1. cubic diamond (C), +2.25% shear, axes [001] and [110]: PBEsol total energy per atom referenced to zero strain 5.085 meV per atom, tangential stress 12.89 GPa
2. YAlPAs [R3m]: r2SCAN ΔEf -0.91 eV atom⁻¹